DFT results

r2SCAN meta-GGA run on alpha-quartz SiO2 [P3221, trigonal], (H_i + As_Si) complex, charge 0, C1 symmetry, local vibrational mode: the 3rd highest of 4, in a phonon gap finished: angle of the mode eigenvector to the crystallographic c axis at the defect's hydrogen atom = 73 degrees